Simulation summary

ωB97X-D3(BJ) run on reactant-side complex (gas-phase protolysis, ZrCl4 + CH3CH2OH → Zr(CH3CH2O)Cl3 + HCl), multiplicity = 1 finished: Zr-Cl bond length (bond that breaks during the reaction) = 2.37 angstrom, Zr-Cl Mayer bond order (bond broken by the reaction) = 0.97, H-O bond length (bond that breaks during the reaction) = 0.97 angstrom, H-O Mayer bond order (bond broken by the reaction) = 0.94, r_Zr–O (bond formed during the reaction) = 2.30 angstrom, MBO(Zr–O) for the bond formed during the reaction = 0.29